Simulation summary

When W2VSe6 (Cm) is calculated with PBEsol+DMFT, the maximum long-time d-shell magnetic moment in the paramagnetic phase is 0.436 μB, the maximum equal-time d-shell moment is 1.860 μB and the ratio of the quasiparticle effective mass to the band mass is 1.292.
When a neutral interstitial H atom in CsLiCdO2 (C2/m) (30-atom host supercell, chemical potentials taken from the elemental phases) is calculated with MS2 (remark: doubtful: it includes the strain energy of another functional's geometry), the formation energy is 0.96 eV.
When In3GaP2Sb2 (Amm2) is calculated with MS2, the E_form is -0.10 eV atom⁻¹.
We ran r2SCAN+D3(BJ)-ATM on a neutral Sc vacancy (11-fold site) in Sc5Ga2Si (Fmmm) (32-atom cell) and found that its average DOS within approximately ±0.4 eV of the Fermi level is 0.845 states/eV per atom.